## Ga3 N2 P2 Sb1 (P3m1, no. 156), using the SbAl₃N₂P₂ cell parameters
r2SCAN results
density of electronic states g(E) within roughly 0.2 eV on either side of the Fermi level: 0.180 states/eV per atom

## Ge3 O8 Sn1 (C2/m, no. 12), +1% strain applied along the [100] axis
GLLB-SC results
electron effective mass m*: 0.26 mₑ